Crystal	Symmetry	Method	Energy of mixing from Cu2ZnI4 and Cu2ZnCl4 in the P-42m structure [meV/atom]
monoclinic Cl3Cu2IZn	Cm	PET-OMat-S+D3(BJ) (machine-learned potential)	8.729